{"formula": "aqueous reaction H2O + C6H8O3Si (SMILES O[Si](O)(O)c1ccccc1) → Si(OH)4 + C6H6 (SMILES c1ccccc1)", "case": "undissociated solutes at 1 mol L⁻¹ in pure water, no explicit solvent molecules", "xc": "ωB97M-V/C-PCM//B3LYP-D4", "remark": "checked against only a few measurements", "ΔG at 25 °C [kJ mol⁻¹]": -113.7}
{"formula": "aqueous reaction H3PO4 + Sc(OH)2(NHScF(OH)(H2O))(H2O) → ScF(OH)(OP(O)(OH)2)(H2O) + Sc(OH)2(NH2)(H2O)", "case": "undissociated solutes at 1 mol L⁻¹ in pure water, no explicit solvent molecules", "xc": "ωB97M-V/C-PCM//B3LYP-D4", "remark": "checked against only a few measurements", "ΔG at 25 °C [kJ mol⁻¹]": -85.4}